A surface Hf atom (bonded to 5 O, and to F of the adsorbate; 1.0 Å below the adsorbate-free surface's top heavy atom) beside the adsorbed product of the step WF5* → WF4* + F* (earlier: WF6 dissociates at its bond to F) on bare monoclinic HfO2(-111) (coverage 0.76 per nm²) was studied in HSE06 ΔSCF on r2SCAN+rVV10 geometries (remark: its lab check passed, but had no case like this; the product may have lower forms; less sure for a transition metal in a compound), where its ΔE<sub>B</sub>(Hf 4f7/2) relative to the substrate line equals 0.50 eV.